According to LAK on r2SCAN geometries, F-43m GaSb containing 2.7×10²⁰ cm⁻³ of Si_Ga defects (1.56% of Ga sites) (periodic impurity array (q = 0), undoped r2SCAN+rVV10 latt. params., w/o SOC) (remark: not checked against measurements) has a number of free electrons per dopant atom of 1. At the HSE06 on r2SCAN geometries level, Ge-doped BP (F-43m, 3.12% of B sites substituted, 1.3×10²¹ cm⁻³) (periodically doped with neutral impurities, r2SCAN cell parameters from before doping, excluding SOC) (remark: not checked against measurements) shows a number of free electrons per dopant atom of 1 and a calculated E_C − E_V of the undoped host of 1.963 eV. According to LAK on r2SCAN geometries, Sn-doped cubic BN (F-43m) with 6.25% of the B sites substituted (5.3×10²¹ cm⁻³) (periodically doped with neutral impurities, r2SCAN cell parameters from before doping, excluding SOC) (remark: not checked against measurements) has a number of free electrons per dopant atom of 1.